Simulation summary

PBEsol gives the Ir2Si-terminated MnP-type IrSi(101) / 2.4 O atoms per nm² / Ir2Si-terminated MnP-type IrSi(101) junction (stacking from bottom to top, close-packed rows parallel, leads aligned) (remark: the same calculation in r2SCAN missed its lab check; an idealized interface; the parted faces rebuild) a work of separation at the weakest cut of 3.48 J/m2. PBEsol gives the (411) twin boundary in rutile TiO2 (remark: not checked against measurements; may depend on the cell's size; a lower structure may exist; the cut leaves faces that lie above the crystal's plain ones; the boundary is a wide layer) a separation energy of 1.35 J/m2.